Simulation summary

| compound | space group | method | E_form [eV atom⁻¹] |
|---|---|---|---|
| SnHfGe₂O₇ | C2, no. 5 | DFT (PBEsol) | -2.10 |
| Zr₃Ti₃GaSb₂ | P-62m, no. 189 | DFT (PBEsol) | -0.69 |
| MgAs₃P | Pc, no. 7 | hybrid DFT (HSE06) | -0.31 |
| La4HF3Cl8 | Imm2 | r2SCAN+D3(BJ) | -3.08 |